First-principles data

Within r2SCAN with independent particles and HSE06's gap, at 589 nm, double perovskite Sr2AlSbO6 is found to have an optical birefringence at λ = 589 nm (provided ħω is below the direct bandgap) of 0.000 and a refractive index n at 589 nm (below the direct band gap) of 1.88. rutile SnO2 in P42/mnm was studied in r2SCAN with independent particles and HSE06's gap, at 589 nm, where its optical birefringence at λ = 589 nm (provided ħω is below the direct bandgap) equals 0.073 and its refractive index n at 589 nm (below the direct band gap) equals 1.98. Sr(N3)2 (strontium azide) in Fddd, No. 70 was studied in r2SCAN with independent particles and HSE06's gap, at 589 nm, where its optical birefringence at λ = 589 nm (provided ħω is below the direct bandgap) equals 0.661 and its refractive index n at 589 nm (below the direct band gap) equals 1.89. Within r2SCAN with independent particles and HSE06's gap, at 589 nm, rock-salt calcium oxide in Fm-3m, No. 225 is found to have an optical birefringence at λ = 589 nm (provided ħω is below the direct bandgap) of 0.000 and a refractive index n at 589 nm (below the direct band gap) of 1.84. Within r2SCAN+U with independent particles and r2SCAN+U's gap, at 589 nm, Cu3MgV4O14 in P1 is found to have an optical birefringence at λ = 589 nm (provided ħω is below the direct bandgap) of 0.309 and a refractive index n at 589 nm (below the direct band gap) of 2.41. Within r2SCAN with independent particles and HSE06's gap, at 589 nm, In2W3O12 (indium tungstate) in Pbcn, No. 60 is found to have an optical birefringence at λ = 589 nm (provided ħω is below the direct bandgap) of 0.007 and a refractive index n at 589 nm (below the direct band gap) of 1.77. InAlSeS2 in Cmc2_1, No. 36 was studied in r2SCAN+rVV10 with independent particles and HSE06's gap, at 589 nm, where its optical birefringence at λ = 589 nm (provided ħω is below the direct bandgap) equals 0.068 and its refractive index n at 589 nm (below the direct band gap) equals 2.62. SnGeO4 in Cmmm, No. 65 was studied in r2SCAN with independent particles and HSE06's gap, at 589 nm, where its optical birefringence at λ = 589 nm (provided ħω is below the direct bandgap) equals 0.073 and its refractive index n at 589 nm (below the direct band gap) equals 1.98. Cd2GeO4 (cadmium orthogermanate) in R-3, No. 148 was studied in r2SCAN with independent particles and HSE06's gap, at 589 nm, where its optical birefringence at λ = 589 nm (provided ħω is below the direct bandgap) equals 0.029 and its refractive index n at 589 nm (below the direct band gap) equals 1.84. Within r2SCAN with independent particles and HSE06's gap, at 589 nm, CuPN2 in I-42d, No. 122 is found to have an optical birefringence at λ = 589 nm (provided ħω is below the direct bandgap) of 0.024 and a refractive index n at 589 nm (below the direct band gap) of 2.36. Within r2SCAN with independent particles and HSE06's gap, at 589 nm, TiGeO4 in Cmmm, No. 65 is found to have an optical birefringence at λ = 589 nm (provided ħω is below the direct bandgap) of 0.168 and a refractive index n at 589 nm (below the direct band gap) of 2.27. Pb2Ti3O8 in C2/m, No. 12 was studied in r2SCAN with independent particles and HSE06's gap, at 589 nm, where its optical birefringence at λ = 589 nm (provided ħω is below the direct bandgap) equals 0.119 and its refractive index n at 589 nm (below the direct band gap) equals 2.34. Ca(N3)2 (calcium azide) in Fddd, No. 70 was studied in r2SCAN with independent particles and HSE06's gap, at 589 nm, where its optical birefringence at λ = 589 nm (provided ħω is below the direct bandgap) equals 0.724 and its refractive index n at 589 nm (below the direct band gap) equals 1.95. Ga2TeS in P3m1 was studied in r2SCAN with independent particles and HSE06's gap, at 589 nm, where its optical birefringence at λ = 589 nm (provided ħω is below the direct bandgap) equals 0.114 and its refractive index n at 589 nm (below the direct band gap) equals 3.08. MgZnO2 in Pna2_1, No. 33 was studied in r2SCAN with independent particles and HSE06's gap, at 589 nm, where its optical birefringence at λ = 589 nm (provided ħω is below the direct bandgap) equals 0.012 and its refractive index n at 589 nm (below the direct band gap) equals 1.80. Within r2SCAN with independent particles and HSE06's gap, at 589 nm, LuAlO3 in Pnma is found to have an optical birefringence at λ = 589 nm (provided ħω is below the direct bandgap) of 0.032 and a refractive index n at 589 nm (below the direct band gap) of 1.94. Mg2GeO4 (magnesium orthogermanate) in R-3, No. 148 was studied in r2SCAN with independent particles and HSE06's gap, at 589 nm, where its optical birefringence at λ = 589 nm (provided ħω is below the direct bandgap) equals 0.014 and its refractive index n at 589 nm (below the direct band gap) equals 1.62. ScTa(PO4)2(SO4) in Cc, No. 9 was studied in r2SCAN with independent particles and HSE06's gap, at 589 nm, where its optical birefringence at λ = 589 nm (provided ħω is below the direct bandgap) equals 0.013 and its refractive index n at 589 nm (below the direct band gap) equals 1.70. Within r2SCAN with independent particles and HSE06's gap, at 589 nm, Y4Ti3SnO14 in R-3m is found to have an optical birefringence at λ = 589 nm (provided ħω is below the direct bandgap) of 0.050 and a refractive index n at 589 nm (below the direct band gap) of 2.16. Within r2SCAN with independent particles and HSE06's gap, at 589 nm, bismite (bismuth oxide) is found to have an optical birefringence at λ = 589 nm (provided ħω is below the direct bandgap) of 0.119 and a refractive index n at 589 nm (below the direct band gap) of 2.44. Within r2SCAN with independent particles and HSE06's gap, at 589 nm, 4H-zinc sulfide is found to have an optical birefringence at λ = 589 nm (provided ħω is below the direct bandgap) of 0.010 and a refractive index n at 589 nm (below the direct band gap) of 2.37. BaGa2GeSe6 (BGGSe) in P1, No. 1 was studied in r2SCAN with independent particles and HSE06's gap, at 589 nm, where its optical birefringence at λ = 589 nm (provided ħω is below the direct bandgap) equals 0.109 and its refractive index n at 589 nm (below the direct band gap) equals 2.73. beta-bismuth tetratitanate was studied in r2SCAN with independent particles and HSE06's gap, at 589 nm, where its optical birefringence at λ = 589 nm (provided ħω is below the direct bandgap) equals 0.130 and its refractive index n at 589 nm (below the direct band gap) equals 2.44. Within r2SCAN with independent particles and HSE06's gap, at 589 nm, defect chalcopyrite CdAl2Te4 in I-4, No. 82 is found to have an optical birefringence at λ = 589 nm (provided ħω is below the direct bandgap) of 0.008 and a refractive index n at 589 nm (below the direct band gap) of 2.96. InGaS3 in P61 was studied in r2SCAN+rVV10 with independent particles and HSE06's gap, at 589 nm, where its optical birefringence at λ = 589 nm (provided ħω is below the direct bandgap) equals 0.029 and its refractive index n at 589 nm (below the direct band gap) equals 2.50. Within r2SCAN with independent particles and HSE06's gap, at 589 nm, MgGe(BO3)2 in R-3, No. 148 is found to have an optical birefringence at λ = 589 nm (provided ħω is below the direct bandgap) of 0.083 and a refractive index n at 589 nm (below the direct band gap) of 1.75. Within r2SCAN with independent particles and HSE06's gap, at 589 nm, double perovskite strontium aluminum tantalate is found to have an optical birefringence at λ = 589 nm (provided ħω is below the direct bandgap) of 0.000 and a refractive index n at 589 nm (below the direct band gap) of 2.01. Within r2SCAN+rVV10 with independent particles and HSE06's gap, at 589 nm, Ca3Al2O6 (tricalcium aluminate) in R-3m, No. 166 is found to have an optical birefringence at λ = 589 nm (provided ħω is below the direct bandgap) of 0.021 and a refractive index n at 589 nm (below the direct band gap) of 1.74. double perovskite lanthanum magnesium titanate was studied in r2SCAN with independent particles and HSE06's gap, at 589 nm, where its optical birefringence at λ = 589 nm (provided ħω is below the direct bandgap) equals 0.027 and its refractive index n at 589 nm (below the direct band gap) equals 2.15. InSiS3 in P-31m, No. 162 was studied in r2SCAN+rVV10 with independent particles and HSE06's gap, at 589 nm, where its optical birefringence at λ = 589 nm (provided ħω is below the direct bandgap) equals 0.245 and its refractive index n at 589 nm (below the direct band gap) equals 2.72. wurtzite-derived Zn2PN3 was studied in r2SCAN with independent particles and HSE06's gap, at 589 nm, where its optical birefringence at λ = 589 nm (provided ħω is below the direct bandgap) equals 0.006 and its refractive index n at 589 nm (below the direct band gap) equals 2.18. Within r2SCAN+U with independent particles and r2SCAN+U's gap, at 589 nm, CaCuGe2O6 in C2/c, No. 15 is found to have an optical birefringence at λ = 589 nm (provided ħω is below the direct bandgap) of 0.097 and a refractive index n at 589 nm (below the direct band gap) of 2.02.